Computed values

Within r2SCAN+rVV10, (cyclopentadienyl)tris(dimethylamido)hafnium adsorbed on a full inhibitor layer of 2,2,6,6-tetramethyl-3,5-heptanedione (enol) (bound by Hthd → C11H19O2* + ½ H2; 1.3 per nm²) on clean W(110) (cell footprint 1.48 nm²) is found to have a shortest distance from the molecule's H to the surface's W of 3.06 Å, a height of the precursor's Hf above the undisturbed layer's top heavy atom of 2.2 Å and a net Bader charge of the adsorbed molecule of -0.01 e.